{"formula": "amorphous SiBCN network in which 8% of the atoms are hydrogen (simulation cell Si28B24N54C8H10)", "case": "one Kr atom, most stable site in a single supercell, center 3.1 Å from the nearest unperturbed host atom, shortest guest–host distance d(Kr–H) = 3.17 Å, static", "xc": "r2SCAN+rVV10", "remark": "the glass is a bond-switching model; bonds of the glass change; counted from a lower form of the glass", "harmonic vibrational frequency of the guest's highest mode with the glass atoms frozen [cm^-1]": 90, "2nd highest guest harmonic frequency in the frozen-host approximation [cm^-1]": 70, "3rd highest guest harmonic frequency in the frozen-host approximation [cm^-1]": 40}
{"formula": "OSG (SiCOH) with two methyl groups per three Si atoms (modeled as Si27C18O45H54)", "case": "one NH3 molecule, most stable site in a single supercell, center 2.29 Å from the nearest unperturbed host atom, shortest guest–host distance d(N–Si) = 2.03 Å, static", "xc": "r2SCAN+rVV10", "remark": "the glass is a bond-switching model", "harmonic vibrational frequency of the guest's 7th highest mode with the glass atoms frozen [cm^-1]": 780, "harmonic vibrational frequency of the guest's 8th highest mode with the glass atoms frozen [cm^-1]": 730, "harmonic vibrational frequency of the guest's 9th highest mode with the glass atoms frozen [cm^-1]": 380, "harmonic vibrational frequency of the guest's 10th highest mode with the glass atoms frozen [cm^-1]": 240, "harmonic vibrational frequency of the guest's 11th highest mode with the glass atoms frozen [cm^-1]": 210, "harmonic vibrational frequency of the guest's 12th highest mode with the glass atoms frozen [cm^-1]": 170}
{"formula": "amorphous SiOCN with 11% H (modelled as Si40O40N18C10H14)", "case": "one CH4 molecule, at one cell's lowest site, centred 2.6 Å from the nearest atom of the undisturbed glass, closest contact H to H 2.35 Å, at rest", "xc": "r2SCAN+rVV10", "remark": "the glass is a bond-switching model", "harmonic vibrational frequency of the guest's 7th highest mode with the glass atoms frozen [cm^-1]": 1320, "harmonic vibrational frequency of the guest's 8th highest mode with the glass atoms frozen [cm^-1]": 1310, "harmonic vibrational frequency of the guest's 9th highest mode with the glass atoms frozen [cm^-1]": 1300, "harmonic vibrational frequency of the guest's 10th highest mode with the glass atoms frozen [cm^-1]": 180, "harmonic vibrational frequency of the guest's 11th highest mode with the glass atoms frozen [cm^-1]": 150, "harmonic vibrational frequency of the guest's 12th highest mode with the glass atoms frozen [cm^-1]": 110}
{"formula": "F-doped silicon oxide (SiOF) with 7 at.% F (amorphous Si36F8O68 model)", "case": "one NO molecule, at one cell's bottleneck, in a ring of 7 Si and 7 O atoms, centred 2.09 Å from the nearest atom of the undisturbed glass, closest contact O to O 2.61 Å, at the transition state", "xc": "r2SCAN+rVV10", "remark": "the glass is a bond-switching model; the search can miss sites where the gas takes an electron or reacts", "harmonic vibrational frequency of the guest's highest mode with the glass atoms frozen [cm^-1]": 1980, "2nd highest guest harmonic frequency in the frozen-host approximation [cm^-1]": 260, "3rd highest guest harmonic frequency in the frozen-host approximation [cm^-1]": 200, "harmonic vibrational frequency of the guest's 4th highest mode with the glass atoms frozen [cm^-1]": 180, "harmonic vibrational frequency of the guest's 5th highest mode with the glass atoms frozen [cm^-1]": 160}
{"formula": "Si32C16O48H32 model of organosilicate glass (SiCOH) in which one bridge in four is CH2", "case": "one H2O molecule, most stable site in a single supercell, center 2.26 Å from the nearest unperturbed host atom, shortest guest–host distance d(H–O) = 1.95 Å, static", "xc": "r2SCAN+rVV10", "remark": "the glass is a bond-switching model", "harmonic vibrational frequency of the guest's highest mode with the glass atoms frozen [cm^-1]": 3730, "2nd highest guest harmonic frequency in the frozen-host approximation [cm^-1]": 3640, "3rd highest guest harmonic frequency in the frozen-host approximation [cm^-1]": 1630, "harmonic vibrational frequency of the guest's 4th highest mode with the glass atoms frozen [cm^-1]": 580, "harmonic vibrational frequency of the guest's 5th highest mode with the glass atoms frozen [cm^-1]": 520, "harmonic vibrational frequency of the guest's 6th highest mode with the glass atoms frozen [cm^-1]": 430}
{"formula": "amorphous-phase SiO2", "case": "one triplet O2 molecule, most favorable site in one cell, center to nearest glass atom 3.25 Å before insertion, shortest contact after insertion 3.23 Å for O–O, no thermal motion", "xc": "r2SCAN+rVV10", "remark": "a learned potential made the glass; the search can miss sites where the gas takes an electron or reacts", "harmonic vibrational frequency of the guest's highest mode with the glass atoms frozen [cm^-1]": 1640, "2nd highest guest harmonic frequency in the frozen-host approximation [cm^-1]": 60, "3rd highest guest harmonic frequency in the frozen-host approximation [cm^-1]": 50, "harmonic vibrational frequency of the guest's 4th highest mode with the glass atoms frozen [cm^-1]": 40}
{"formula": "amorphous HfSiO4", "case": "one H2 molecule, at one cell's lowest site, centred 3.12 Å from the nearest atom of the undisturbed glass, closest contact H to O 2.76 Å, at rest", "xc": "r2SCAN+rVV10", "remark": "a learned potential made the glass", "harmonic vibrational frequency of the guest's highest mode with the glass atoms frozen [cm^-1]": 4320, "2nd highest guest harmonic frequency in the frozen-host approximation [cm^-1]": 340, "3rd highest guest harmonic frequency in the frozen-host approximation [cm^-1]": 220, "harmonic vibrational frequency of the guest's 4th highest mode with the glass atoms frozen [cm^-1]": 140}
{"formula": "organosilicate glass (SiCOH) with one methyl group to each Si (modelled as Si22C22O33H66)", "case": "one NH3 molecule, at one cell's bottleneck, centred 2.1 Å from the nearest atom of the undisturbed glass, closest contact H to H 2.14 Å, at the transition state", "xc": "r2SCAN+rVV10", "remark": "the glass is a bond-switching model; the gas only turns or shifts at the saddle; one of the path's saddles is unconfirmed, so the barrier may be too low; a lower path may be missing", "harmonic vibrational frequency of the guest's 7th highest mode with the glass atoms frozen [cm^-1]": 400, "harmonic vibrational frequency of the guest's 8th highest mode with the glass atoms frozen [cm^-1]": 300, "harmonic vibrational frequency of the guest's 9th highest mode with the glass atoms frozen [cm^-1]": 230, "harmonic vibrational frequency of the guest's 10th highest mode with the glass atoms frozen [cm^-1]": 170, "harmonic vibrational frequency of the guest's 11th highest mode with the glass atoms frozen [cm^-1]": 140}
{"formula": "amorphous-phase Ga2O3", "case": "one H2 molecule, most stable site in a single supercell, center 2.35 Å from the nearest unperturbed host atom, shortest guest–host distance d(H–Ga) = 2.37 Å, static", "xc": "r2SCAN+rVV10", "remark": "a learned potential made the glass; bonds of the glass change; for the intact gas, which may also react with the glass", "harmonic vibrational frequency of the guest's highest mode with the glass atoms frozen [cm^-1]": 4300, "2nd highest guest harmonic frequency in the frozen-host approximation [cm^-1]": 690, "3rd highest guest harmonic frequency in the frozen-host approximation [cm^-1]": 580, "harmonic vibrational frequency of the guest's 4th highest mode with the glass atoms frozen [cm^-1]": 510, "harmonic vibrational frequency of the guest's 5th highest mode with the glass atoms frozen [cm^-1]": 380, "harmonic vibrational frequency of the guest's 6th highest mode with the glass atoms frozen [cm^-1]": 270}
{"formula": "amorphous Si28B6P4O75 (BPSG, 3 B : 2 P : 14 Si)", "case": "one Cl2 molecule, TS structure at the bottleneck window of one cell, a ring made up of 6 Si, 1 B, 1 P and 8 O, centered 1.83 Å from the nearest atom of the guest-free glass, shortest contact r(Cl···O) = 2.69 Å", "xc": "r2SCAN+rVV10", "remark": "the glass is a bond-switching model; a lower path may be missing", "harmonic vibrational frequency of the guest's highest mode with the glass atoms frozen [cm^-1]": 550, "2nd highest guest harmonic frequency in the frozen-host approximation [cm^-1]": 230, "3rd highest guest harmonic frequency in the frozen-host approximation [cm^-1]": 180, "harmonic vibrational frequency of the guest's 4th highest mode with the glass atoms frozen [cm^-1]": 160, "harmonic vibrational frequency of the guest's 5th highest mode with the glass atoms frozen [cm^-1]": 100}
{"formula": "SiN:H (amorphous, H content 20 at.%, model Si44N62H26)", "case": "one N2 molecule, most stable site in a single supercell, center 2.1 Å from the nearest unperturbed host atom, shortest guest–host distance d(N–H) = 1.99 Å, static", "xc": "r2SCAN+rVV10", "remark": "the glass is a bond-switching model; for the intact gas, which may also react with the glass", "harmonic vibrational frequency of the guest's highest mode with the glass atoms frozen [cm^-1]": 2450, "2nd highest guest harmonic frequency in the frozen-host approximation [cm^-1]": 270, "3rd highest guest harmonic frequency in the frozen-host approximation [cm^-1]": 250, "harmonic vibrational frequency of the guest's 4th highest mode with the glass atoms frozen [cm^-1]": 160, "harmonic vibrational frequency of the guest's 5th highest mode with the glass atoms frozen [cm^-1]": 140, "harmonic vibrational frequency of the guest's 6th highest mode with the glass atoms frozen [cm^-1]": 80}
{"formula": "organosilicate glass (SiCOH) with one methyl group to three Si (modelled as Si30C10O55H30)", "case": "one Cl2 molecule, at one cell's bottleneck, centred 1.67 Å from the nearest atom of the undisturbed glass, closest contact Cl to H 2.56 Å, at the transition state", "xc": "r2SCAN+rVV10", "remark": "the glass is a bond-switching model; the top is approximate, as no saddle converged", "harmonic vibrational frequency of the guest's highest mode with the glass atoms frozen [cm^-1]": 540, "2nd highest guest harmonic frequency in the frozen-host approximation [cm^-1]": 130, "3rd highest guest harmonic frequency in the frozen-host approximation [cm^-1]": 110, "harmonic vibrational frequency of the guest's 4th highest mode with the glass atoms frozen [cm^-1]": 80, "harmonic vibrational frequency of the guest's 5th highest mode with the glass atoms frozen [cm^-1]": 50}
{"formula": "amorphous-phase Si3N4", "case": "one Kr atom, most stable site in a single supercell, center 2.64 Å from the nearest unperturbed host atom, shortest guest–host distance d(Kr–N) = 2.82 Å, static", "xc": "r2SCAN+rVV10", "remark": "a learned potential made the glass", "harmonic vibrational frequency of the guest's highest mode with the glass atoms frozen [cm^-1]": 180, "2nd highest guest harmonic frequency in the frozen-host approximation [cm^-1]": 140, "3rd highest guest harmonic frequency in the frozen-host approximation [cm^-1]": 130}
{"formula": "hydrogenated amorphous silicon carbonitride (SiCN:H) with 39% H (modelled as Si36N22C28H54)", "case": "one Xe atom, at one cell's lowest site, centred 2.69 Å from the nearest atom of the undisturbed glass, closest contact Xe to H 2.78 Å, at rest", "xc": "r2SCAN+rVV10", "remark": "the glass is a bond-switching model", "harmonic vibrational frequency of the guest's highest mode with the glass atoms frozen [cm^-1]": 60, "2nd highest guest harmonic frequency in the frozen-host approximation [cm^-1]": 50, "3rd highest guest harmonic frequency in the frozen-host approximation [cm^-1]": 30}
{"formula": "amorphous-phase Si4O5N2", "case": "one H2O molecule, at one cell's bottleneck, in a ring of 6 Si, 3 N and 3 O atoms, centred 1.77 Å from the nearest atom of the undisturbed glass, closest contact H to N 1.87 Å, at the transition state", "xc": "r2SCAN+rVV10", "remark": "a learned potential made the glass; for the intact gas, which may also react with the glass", "harmonic vibrational frequency of the guest's 7th highest mode with the glass atoms frozen [cm^-1]": 330, "harmonic vibrational frequency of the guest's 8th highest mode with the glass atoms frozen [cm^-1]": 220}
{"formula": "hydrogenated amorphous silicon carbide (SiC:H) with 42% H (modelled as Si40C44H60)", "case": "one NH3 molecule, at one cell's bottleneck, centred 1.47 Å from the nearest atom of the undisturbed glass, closest contact H to H 1.58 Å, at the transition state", "xc": "r2SCAN+rVV10", "remark": "the glass is a bond-switching model; a lower path may be missing", "harmonic vibrational frequency of the guest's highest mode with the glass atoms frozen [cm^-1]": 3590, "2nd highest guest harmonic frequency in the frozen-host approximation [cm^-1]": 3550, "3rd highest guest harmonic frequency in the frozen-host approximation [cm^-1]": 3430, "harmonic vibrational frequency of the guest's 4th highest mode with the glass atoms frozen [cm^-1]": 1630, "harmonic vibrational frequency of the guest's 5th highest mode with the glass atoms frozen [cm^-1]": 1620, "harmonic vibrational frequency of the guest's 6th highest mode with the glass atoms frozen [cm^-1]": 1170}
{"formula": "amorphous hydrogenated silicon carbonitride (a-SiCN:H) containing 21 at.% hydrogen (Si46N32C26H28 model)", "case": "one NH3 molecule, bottleneck in one amorphous cell, ringed by 9 Si, 3 C and 6 N atoms, centred 1.9 Å from the closest atom of the unperturbed matrix, shortest contact d(H–H) = 1.66 Å, at the TS", "xc": "r2SCAN+rVV10", "remark": "the glass is a bond-switching model; for the intact gas, which may also react with the glass", "harmonic vibrational frequency of the guest's 7th highest mode with the glass atoms frozen [cm^-1]": 670, "harmonic vibrational frequency of the guest's 8th highest mode with the glass atoms frozen [cm^-1]": 420, "harmonic vibrational frequency of the guest's 9th highest mode with the glass atoms frozen [cm^-1]": 390, "harmonic vibrational frequency of the guest's 10th highest mode with the glass atoms frozen [cm^-1]": 280, "harmonic vibrational frequency of the guest's 11th highest mode with the glass atoms frozen [cm^-1]": 230}
{"formula": "amorphous-phase TiO2", "case": "one H2O molecule, most stable site in a single supercell, center 2.18 Å from the nearest unperturbed host atom, shortest guest–host distance d(H–O) = 1.60 Å, static", "xc": "r2SCAN+rVV10", "remark": "a learned potential made the glass; for the intact gas, which may also react with the glass", "harmonic vibrational frequency of the guest's 7th highest mode with the glass atoms frozen [cm^-1]": 420, "harmonic vibrational frequency of the guest's 8th highest mode with the glass atoms frozen [cm^-1]": 290, "harmonic vibrational frequency of the guest's 9th highest mode with the glass atoms frozen [cm^-1]": 260}
{"formula": "phosphosilicate glass with one P to eight Si (modelled as Si32P4O74)", "case": "one N2 molecule, at one cell's bottleneck, in a ring of 6 Si, 1 P and 7 O atoms, centred 1.99 Å from the nearest atom of the undisturbed glass, closest contact N to O 2.55 Å, at the transition state", "xc": "r2SCAN+rVV10", "remark": "the glass is a bond-switching model", "harmonic vibrational frequency of the guest's highest mode with the glass atoms frozen [cm^-1]": 2490, "2nd highest guest harmonic frequency in the frozen-host approximation [cm^-1]": 300, "3rd highest guest harmonic frequency in the frozen-host approximation [cm^-1]": 240, "harmonic vibrational frequency of the guest's 4th highest mode with the glass atoms frozen [cm^-1]": 170, "harmonic vibrational frequency of the guest's 5th highest mode with the glass atoms frozen [cm^-1]": 150}
{"formula": "amorphous-phase Al3O3N", "case": "one He atom, transition state at the bottleneck of one cell, in a ring of 5 Al, 1 N and 4 O atoms, centered 1.67 Å from the nearest atom of the unperturbed glass, shortest contact He–O 2.00 Å", "xc": "r2SCAN+rVV10", "remark": "a learned potential made the glass", "harmonic vibrational frequency of the guest's highest mode with the glass atoms frozen [cm^-1]": 810, "2nd highest guest harmonic frequency in the frozen-host approximation [cm^-1]": 590}